Simulation summary

| compound | system | theory | remark | Cu 2p3/2 BE (vs. E_F, one-point calibration to experiment) [eV] | Cu 2p3/2 core-level shift with respect to the substrate line [eV] | initial-state part of BE(Cu 2p3/2) − BE(substrate Cu 2p3/2) [eV] | screening component of the substrate-referenced copper 2p3/2 binding-energy shift [eV] |
|---|---|---|---|---|---|---|---|
| pristine Cu(110) | surface Cu atom (bonded to 7 Cu, and to Cl and Mo of the adsorbate; 0.1 Å above the adsorbate-free surface's top heavy atom; one of 4 alike) beside the adsorbed product of the step MoCl5 → MoCl4* + Cl*, θ = 0.93 nm⁻² | r2SCAN ΔSCF on r2SCAN+rVV10 geometries | its lab check passed, but had no case like this; the product may have lower forms | 932.56 | -0.24 | -0.32 | 0.08 |